First-principles data

With PBEsol, we obtain for IrTc2TaHf2 [P4/mmm, No. 123] a bulk resistivity at room temperature of 10.9 micro-ohm cm.
Calculations on Li4Ge5O12 [C2/c] with evGW0 from r²SCAN yield an evGW0 direct band gap of 6.23 eV.
Calculations on 3R-MoS2 [R3m, No. 160] with r²SCAN+D4 with independent particles and r²SCAN+D4's gap yield an independent-particle electronic dielectric constant of 12.84 and a variation of the optical absorption onset with polarisation of 0.71 eV. Measurements on MoS2 (2H, P63/mmc) find an electronic permittivity of 15.2 (in the basal plane, infrared reflectivity).
With PBEsol, we obtain for Rh2CsP2 [I4/mmm, No. 139] a resistivity of a square wire of width 8 nm at 300 K of 28.2 micro-ohm cm.